Calculated properties

crystal	case	method	remark	equilibrium trap charge state with the Fermi level at E$_v$ of In$_{0.5}$Ga$_{0.5}$As [e]	stable defect charge state at E$_F$ = E$_C$ of In$_{0.5}$Ga$_{0.5}$As [e]
V_As centre in the near-interface region of Al$_2$O$_3$ on cation-terminated In$_{0.5}$Ga$_{0.5}$As(001)	Al$_2$O$_3$ on the lower cation-terminated (001) side of In$_{0.5}$Ga$_{0.5}$As, interface 2, site 4.8 Å into the In$_{0.5}$Ga$_{0.5}$As with a coordination shell of 2 Ga and 2 In	TASK	one site in one model; shallow levels aren't counted	1	-1